At the LDA level, wurtzite GaN with Yb on 33.3% of the cation sites (stress-free, one quasi-random Ga32Yb16N48 cell, single domain) (remark: not checked against measurements) shows a second-order elastic constant C11 of 257 GPa, a second-order elastic constant C12 of 138 GPa, a second-order elastic constant C13 of 126 GPa, a second-order elastic constant C33 of 220 GPa and a second-order elastic constant C44 of 67 GPa.